First-principles data

MnAuZn6 in P4/mmm, AFM, alternating (110) planes | MS0 | electronic density of states near the Fermi level (within about 0.4 eV) 0.296 states/eV per atom | maximum local spin moment 3.451 μB
Zr2FeIn in P4/mmm | PET-OMat-S (machine-learned potential) | elastic constant C44 13.07 GPa | Hill-averaged Poisson ratio 0.383 | isotropic aggregate VP 4.287 km s⁻¹ | aggregate shear-wave velocity VS 1.868 km s⁻¹ | ΘD (elastic) 233.6 K
Hf4GaC3 in P63/mmc | MACE-MPA-0 (machine-learned potential) (remark: without LO-TO splitting) | highest optical phonon frequency at Γ 630 cm-1
TiOsFeAl in F-43m | RPA@PBEsol (remark: doubtful: it includes the strain energy of another functional's geometry) | E_f -0.47 eV per atom